Computed values

[r2SCAN] Hf2As [Pnnm, no. 58]: formation energy = -0.90 eV per atom
[r2SCAN+U] Mn4O7F [C2, no. 5]: formation energy = -1.93 eV per atom
[r2SCAN+U] Ac2FeIrO8 [P-1, no. 2]: formation energy = -2.12 eV per atom
[r2SCAN] Ag3VCl2F6 [C2/m]: formation energy = -1.92 eV per atom
[r2SCAN] HfZr5Si4 [P4/m]: formation energy = -0.92 eV per atom
[r2SCAN] AcPd2F8 [Immm, no. 71]: formation energy = -2.50 eV per atom
[r2SCAN] MnFeAl2 [Pmm2, no. 25]: formation energy = -0.26 eV per atom
[r2SCAN+rVV10] BaZnMnTe3 [Cmcm]: formation energy = -1.02 eV per atom